{"compound": "intralayer W interstitial in free-standing monolayer 2H-WTe2", "method": "r2SCAN+rVV10 + SOC", "remark": "such values missed their lab check", "E(-/2-) - E_VBM [eV]": 1.50, "E_CBM - E(-/2-) [eV]": -0.64, "charge-state transition energy E(-1/-2) on the absolute vacuum scale [eV]": -3.09}
{"compound": "TlPd5Se", "space_group": "P4/mmm, #123", "system": "crystal structure from r2SCAN", "method": "LAK + Boltzmann transport with a constant relaxation time", "remark": "the same calculation in r2SCAN missed its lab check on Hall coefficients for a constant mean free path", "ordinary low-field Hall coefficient RH for B ∥ a at 295 K (negative for electrons) [×10⁻¹⁰ m³/C]": -2.83, "initial slope dρ_H/dB of the ordinary Hall resistivity at 295 K for B ∥ c (negative if electron-like) [×10⁻¹⁰ m³/C]": -3.27, "direction-averaged ordinary low-field Hall coefficient RH at 295 K (negative for electrons) [×10⁻¹⁰ m³/C]": -2.98}
{"compound": "zinc blende AlN with Mg on 12.5% of the cation sites and Hf on 12.5% of the cation sites", "system": "stress-free, one quasi-random Al36Mg6Hf6N48 cell", "method": "r2SCAN+rVV10", "remark": "not checked against measurements", "a-axis lattice constant [Å]": 4.476}
{"compound": "hydrolytic cleavage of the Si–H bond in SiH2(SiH3)-H (a cluster representing silicon) in liquid water", "system": "pure water, 3 explicit water molecules added, direct reaction, no adduct formed", "method": "ωB97M-V/SMD//B3LYP-D4", "remark": "this method missed its lab check; the change with temperature is unreliable", "ΔG‡ at 80 °C (maximum rise in G from the reactants or any prior minimum) [kJ mol⁻¹]": 138.8, "log10 of the reaction rate per bond in 1/s from the Eyring equation for pure water at 80 °C": -7.7, "ΔG‡ at 160 °C (maximum rise in G from the reactants or any prior minimum) [kJ mol⁻¹]": 152.4, "log10 of the reaction rate per bond in 1/s from the Eyring equation for pure water at 160 °C": -5.4}
{"compound": "slab model of the orthorhombic Pca21 HfO2 (100) surface (free-standing, 8 cation layers)", "system": "polarization along c, H2O adsorbed on both sides, 2 per side per 25 Å² surface cell", "method": "one-shot HSE06 on r2SCAN+rVV10 orbitals and geometries", "remark": "not checked against measurements; sensitive to the arrangement of H; the k-mesh can miss a band edge", "ionisation potential averaged over the two faces [eV]": 7.07, "electron affinity averaged over both surfaces [eV]": 0.77, "theoretical bandgap (counting any surface states) [eV]": 6.30}
{"compound": "the gas-phase dissociative ionization e⁻ + RhCp(SMe2) → Rh(SMe2)⁺ + Cp + 2 e⁻", "method": "r2SCAN-D4//ωB97X-D3(BJ)", "remark": "not checked against measurements; a ground state's spin is unsure", "thermodynamic threshold (T = 0 K) [eV]": 9.47}
{"compound": "gas-phase reaction TiCl4 + CH3OH → Ti(CH3O)Cl3 + HCl", "method": "PW6B95-D3(BJ)//ωB97X-D3(BJ)", "remark": "the same calculation in ωB97M-V missed its lab check on activation energies", "enthalpic barrier at 298 K from infinitely separated reactants along the singlet reaction path [kJ mol⁻¹]": 21.1}
{"compound": "the gas-phase reaction SnCl3(NEtMe) → SnCl2(NEtMe) + Cl", "method": "a collision-limit estimate on CCSD(T)//PBE0-D3(BJ)", "remark": "not checked against measurements", "upper-bound log10 k(p→∞) at 200 °C, with k in s⁻¹": -17.7, "upper-bound log10 k(p→∞) at 300 °C, with k in s⁻¹": -11.5, "upper-bound log10 k(p→∞) at 400 °C, with k in s⁻¹": -7.2}
{"compound": "In-Ga-Zn oxide (amorphous, 1:3:6 metal atomic ratio)", "system": "O atom (bonded to 2 In and 2 Zn; 3.94 Å from the defect) at an O vacancy (charge 0; the missing O was bonded to 1 In and 2 Zn; nearest metals Zn at 1.6 Å, Zn at 1.7 Å, In at 1.9 Å, Zn at 3.0 Å and Zn at 3.0 Å)", "method": "LAK on r2SCAN geometries", "remark": "such values missed their lab check; a learned potential made the glass", "oxygen-17 quadrupolar coupling C_Q [MHz]": 2.06}
{"compound": "Si44O66 model of amorphous SiOₓ with x = 1.5", "system": "one H2 molecule, at rest in the lowest-energy site of one cell, centered 2.94 Å from the nearest atom of the pristine glass, shortest contact H–O 2.70 Å", "method": "r2SCAN+rVV10", "remark": "the glass is a bond-switching model", "maximum guest harmonic frequency in the frozen-host approximation [cm-1]": 4340, "2nd highest harmonic vibrational wavenumber of the guest in the rigid glass [cm-1]": 310, "3rd highest harmonic frequency of the guest (host atoms fixed) [cm-1]": 300, "4th largest harmonic wavenumber of the guest species with the host immobilized [cm-1]": 190, "5th largest harmonic wavenumber of the guest species with the host immobilized [cm-1]": 130}
{"compound": "bare TiN(100)", "system": "intact adsorbed acetylacetone (enol), coverage 0.86 per nm²", "method": "r2SCAN on r2SCAN+rVV10 geometries", "work function of the adsorbate-covered surface [eV]": 3.14}
{"compound": "CH2CH* → C2H2* + H* on the Si-terminated tetragonal MoSi2(112) surface", "method": "RPBE//rev-vdW-DF2", "remark": "not checked against measurements", "reaction energy at infinite separation of the adsorbed species [eV]": 0.24}